According to HSE06+BSE, Cs$_{2}$I$_{3}$Br in Cm, No. 8 has a binding energy E$_{bind}$ of the lowest momentum-direct exciton of 1.657 eV and a spectral position of the lowest-energy bright exciton of 2.009 eV. According to PET-OMat-S (machine-learned potential), RhAu$_{8}$ in I4/mmm, No. 139 has a c$_{44}$ of 28.29 GPa, a Poisson's ratio (Hill) of 0.443, a longitudinal wave speed c$_{L}$ in a polycrystal of 3.082 km s⁻¹, a speed of sound (shear waves, polycrystal) of 0.988 km s⁻¹ and a θ$_{D}$ from the mean sound velocity of 129.1 K. At the HSE03 level, a neutral O interstitial in Pd5CuAl6 in P2/m (24-atom cell) shows a DOS near E$_{F}$ (about ±0.4 eV) of 0.217 states/eV per atom. According to HSE06, the (110) surface of Au3Ag2 in P4/m (9.0 Å film) has a calculated energy gap of 0.00 eV. At the PBEsol level, Tl$_{2}$SeBr$_{6}$ in I4/m, No. 87 shows a CBM effective mass of 0.46 m₀. At the r2SCAN level, Al$_{4}$SnSiSe$_{2}$ in I$\bar{4}$, No. 82 shows a hole effective mass m$_{h}$* harmonically averaged over directions of 0.491 m₀, a Hill-averaged shear modulus G$_{H}$ of 31.82 GPa, a VRH Young's modulus of 80.83 GPa, an alloy formation enthalpy from the I$\bar{4}$2d parent compounds Al$_{2}$SiSe and Al$_{2}$SnSe of 11.92 meV/atom, a Poisson's ratio (Hill) of 0.270 and a longitudinal wave speed c$_{L}$ in a polycrystal of 5.435 km s⁻¹. According to PBEsol, a $\mathrm{Se_{Ga}}$ center in zinc-blende gallium(III) nitride in F$\bar{4}$3m, No. 216 (1 in 16) has a net spin magnetisation per cell of 1 μ_B and a largest atomic spin magnetic moment of 0.332 μ_B. According to r2SCAN, V2MnSi6 in C222 has a DOS near E$_{F}$ (about ±0.4 eV) of 0.289 states/eV per atom, a spin polarization P close to the Fermi level of -48.06 % and a largest atomic spin magnetic moment of 1.230 μ_B. At the rVV10 level, a freestanding sheet of W$_{2}$S$_{3}$Te in Cm, No. 8 (2 layers) shows a cleavage energy of 0.52 J m⁻². At the PET-OMat-S (machine-learned potential) level, a $\mathrm{Hf_{Ga}}^{0}$ center in Hf$_{3}$Ti$_{7}$Ga$_{3}$Sb$_{3}$ in P$\bar{6}$2m, No. 189 (32-atom cell, from the pure elements) shows a ΔE$_{f}$ of 2.22 eV. According to PBEsol, K$_{2}$SnSeTe in P2$_{1}$/m, No. 11 has a CBM effective mass of 0.33 m₀. According to PBEsol, a (101) slab of RaCd$_{2}$P$_{2}$ in I4/mmm, No. 139 (12.2 Å film) has an electron affinity of 4.00 eV. At the r2SCAN level, a $\mathrm{Vac_{C}}^{0}$ center (site 2 of 2) in V$_{4}$C$_{3}$ in Cmmm, No. 65 (28-atom cell, V-rich) shows a ΔE$_{f}$ of -0.62 eV. At the PBEsol level, Ba6Pd2Zn in P-31m shows a DOS near E$_{F}$ (about ±0.2 eV) of 0.560 states/eV per atom, a Hill-averaged shear modulus G$_{H}$ of 8.24 GPa, a VRH Young's modulus of 21.34 GPa, a c$_{11}$ of 28.92 GPa, a c$_{12}$ of 12.84 GPa and a c$_{13}$ of 11.69 GPa. At the vdW-DF level, IrCoCu2Al6 in P3m1 shows a DOS near E$_{F}$ (about ±0.4 eV) of 0.283 states/eV per atom. According to PET-MAD-S 1.6 (machine-learned potential), Mg2CdZnS3Te in Pm has an enthalpy of formation of -1.16 eV/atom.